Calculated properties

revPBE gives Cs8BaPbBr12 in R-3 (remark: doubtful: it includes the strain energy of another functional's geometry) a mixing enthalpy with respect to R-3c Cs4PbBr6 and R-3c Cs4BaBr6 of 0.184 meV per atom.